First-principles data

nickel monoaluminide (NiAl) [Pm-3m, no. 221], random distribution of aluminum vacancies, 24% of Al sites, equivalent to 11.8 per 100 total lattice sites
functional: DFT-PBEsol
remark: many defects may have changed form on relaxing; not fully relaxed
root-mean-square displacement of the atoms from their lattice sites: 0.24 Å
largest principal strain against the perfect crystal at equal volume (in any cell, uncertain by up to 2 points): 2.4 %

titanium trialuminide (Al3Ti) [I4/mmm, no. 139], disorder due to antisite defects, tetragonal D022, degree of long-range order 0.89 on a scale from 0 for random to 1 for ordered
functional: DFT-PBEsol
root-mean-square displacement of the atoms from their lattice sites: 0.04 Å
largest principal strain against the perfect crystal at equal volume (in any cell, uncertain by up to 2 points): 1.4 %